First-principles data

1. interstitial H in amorphous Ga-Zn-O with an Ga/Zn atomic ratio of 1/2, mean over sites: DD-PBE0 + transition-state theory with r²SCAN prefactors (remark: a learned potential made the glass; not checked against measurements; in r2SCAN it would probably ionise first at some sites; a larger cell would probably lower r2SCAN's barrier at some sites) log10 of the lowest-barrier hop's rate per second (charge -1, from H on metal to a hydroxyl, at 100 °C) -4.4, log10 of the lowest-barrier hop's rate per second (charge -1, from H on metal to a hydroxyl, at 250 °C) 0.6, log10 of the lowest-barrier hop's rate per second (charge -1, from H on metal to a hydroxyl, at 400 °C) 3.5
2. H2 interstitial in amorphous Ga-Zn oxide with a cation ratio of Ga:Zn = 1:1, mean over sites beside voids: HSE06 (relaxed in HSE06) + transition-state theory with r²SCAN prefactors (remark: a learned potential made the glass; not checked against measurements) log10 of the lowest-barrier hop's rate per second (charge 0, H2 moves to another place, at 100 °C) 1.6, log10 of the lowest-barrier hop's rate per second (charge 0, H2 moves to another place, at 250 °C) 4.6, log10 of the lowest-barrier hop's rate per second (charge 0, H2 moves to another place, at 400 °C) 6.3
3. oxygen vacancy, low-density amorphous InGaZnO4, 5.53 g/cc, mean over sites: HISS + transition-state theory with r²SCAN prefactors (remark: a learned potential made the glass; not checked against measurements; in r2SCAN it would probably ionise first at most sites; a larger cell would probably lower r2SCAN's barrier at most sites) log10 of the lowest-barrier hop's rate per second (charge 0, the vacancy moves, at 100 °C) -15.1, log10 of the lowest-barrier hop's rate per second (charge 0, the vacancy moves, at 250 °C) -6.8, log10 of the lowest-barrier hop's rate per second (charge 0, the vacancy moves, at 400 °C) -2.1